Simulation summary

AlLu$_3$O$_6$ in Cmc2$_1$, no. 36 | HSE06 | V/N: 12 A^3/atom
Mn2O3(OH) in P21 | HSE06 | HSE06 band gap: 0.17 eV
MnLi$_2$O$_2$F in C2/m, no. 12 | r2SCAN+U | ρ: 3.73 g/cm^3 | energy relative to competing phases: 20 meV per atom
RhPSe in Pmn2$_1$, no. 31 | r2SCAN | magnetization M: 0.0 μB/atom
Mn5Co2Ga in Pmn21 | r2SCAN | E(lowest non-FM order) − E(FM): -72 meV per magnetic atom
Cs2Tl3I7 in P4/mmm | HSE06 | computed direct band gap: 2.22 eV
MgTi(BO3)2 in R-3 | HSE06 | computed direct band gap: 4.77 eV | ρ: 3.47 g/cm^3
W$_5$Cs$_3$S$_{10}$F$_3$ in P$\bar{1}$, no. 2 | r2SCAN+rVV10 | B$_0$: 37 GPa